* V_O + F near the interface of a-Al₂O₃ on a-InGaZnO₄, d_int = 2.0 Å (in a-Al₂O₃, from interface #2): DFT (r2SCAN) (remark: one site in one model; shallow levels aren't counted) stable charge state across the a-InGaZnO₄ band gap 1 e